Q: What does DFT (r2SCAN) give for a 2D form of ordered W₀.₅Mo₀.₅S₂ (under an in-plane biaxial strain of +2%)?
A: The electron affinity (EA) is 4.59 eV.

Task: estimate the DFT (PBEsol) result for Cd3SSe2 in Imm2.
Answer: effective mass of electrons 0.07 mₑ